Calculated properties

compound & symmetry & system & functional & remark & result & expt. \\
\hline
AgCuAs2S2(100) surface & Pmn21 & t_film = 3.8 Å & PBEsol & - & surface energy 0.37 J/m2 & - \\
MgCdI4 & C2/m & ultrathin sheet, 4 monolayers & r2SCAN+D4 & - & computed smallest direct gap 2.998 eV & - \\
PbTiCl6 & R3 & - & rev-vdW-DF2 & - & lattice constant a 6.797 Å; density 3.531 g/cm³; mean distance to the nearest neighbour 2.418 Å; mean spacing of the layers 5.497 Å & - \\
Na3Bi & Fm-3m & (110) surface, 16.1 Å film & PBE & - & work function 3.29 eV & - \\
PdNiSi2(100) surface & Pmn21 & t_film = 10.2 Å & PBE & doubtful: it includes the strain energy of another functional's geometry & surface energy 1.53 J/m2 & - \\
Sb4Se3S3 & Pmn21 & ultrathin sheet, 2 monolayers & r2SCAN+D3(BJ) & - & ionization energy 5.35 eV & - \\
wurtzite zinc oxide(10-10) surface & - & t_film = 5.6 Å & HSE06@PBE & - & electron affinity 4.33 eV & electron affinity = 4.6 eV (single crystal, (10-10) face, sputtered and annealed, extrapolated to time zero after annealing, ARUPS) \\
2H-SiGe & - & neutral vacant Ge site, 48-site supercell & PBEsol & - & computed gap between filled and empty levels 0.000 eV & - \\
Ni3Fe & Pmmn & (100) surface, 8.1 Å film & SevenNet-0 (machine-learned potential) & - & surface energy 1.70 J/m2 & - \\
zinc-blende cadmium telluride(110) surface & F-43m & t_film = 9.3 Å & PBE & - & ionization energy 5.23 eV & ionisation energy = 5.79 eV (single crystal, (110) face, 1x1 surface) \\
ZnGeO3 & Ibam & - & PBEsol & - & computed band gap 2.27 eV & - \\
GaAl2PAs2 & P3m1 & neutral As vacancy (next to 4 Al), 24-atom cell & HSE06+D3(BJ) & - & computed widest gap near the Fermi level 0.485 eV; computed gap between filled and empty levels 0.000 eV & - \\
iron monoantimonide (FeSb) & P63/mmc & (10-10)-oriented surface, t_film = 10.3 Å & PBE & - & density of states within about 0.2 eV of the Fermi level 1.207 states/eV per atom; spin polarisation near the Fermi level -56.40 %; largest spin moment on one atom 1.873 μB & - \\
Cs4PBr(11-20) surface & R-3m & t_film = 15.6 Å & PBEsol & doubtful: it includes the strain energy of another functional's geometry & surface energy 0.14 J/m2 & - \\
C15 TiCo2 & Fd-3m & neutral Ti-on-Co antisite, 24-atom cell & PBE & - & density of states within about 0.4 eV of the Fermi level 1.324 states/eV per atom & - \\
tantalum pentoxide (Ta2O5) & Pmmn & (010)-oriented surface, t_film = 6.6 Å & PET-OMAD-S (machine-learned potential) & doubtful & surface energy 0.78 J/m2 & - \\
Mg3P2 & Pn-3m & (111) surface, 13.8 Å film & revPBE+D3 & - & ionization energy 3.82 eV & - \\
CoAg(11-20) surface & P-6m2 & t_film = 4.0 Å & PBEsol & - & mean distance to the nearest neighbour 2.433 Å; distance between the film's outermost nuclei 2.882 Å; shortest distance between two atoms 2.081 Å & - \\
TaAsCl & R3m & ultrathin sheet, 2 monolayers & r2SCAN & doubtful & work function 5.16 eV & - \\
Pb4TeSe3 & Pm-3m & neutral Te vacancy, 32-atom cell, from the pure elements & PBEsol & - & formation energy 1.59 eV & - \\
CoAl2(001) surface & I4/mmm & t_film = 8.3 Å & PBE & - & work function 3.28 eV & - \\
TiSnS2Te2 & P3m1 & neutral Te-on-S antisite (next to 3 Sn), 24-atom supercell, referenced to the pure elements & r2SCAN+D3(BJ) & - & formation energy 0.73 eV & - \\
maldonite (Au2Bi) & - & neutral Au-on-Bi antisite, 24-site supercell & PBEsol & - & density of states within about 0.4 eV of the Fermi level 0.293 states/eV per atom & - \\
magnesium germanium nitride (MgGeN2) & R3m & (11-20)-oriented surface, t_film = 4.8 Å & r2SCAN+D3(BJ) & - & ionization energy 5.31 eV & - \\